Simulation summary

formula	case	functional	average DOS within approximately ±0.4 eV of the Fermi level [states/eV per atom]
B11 TiAg	potassium replacing titanium, 1 of 16 replaced	DFT (r2SCAN)	0.585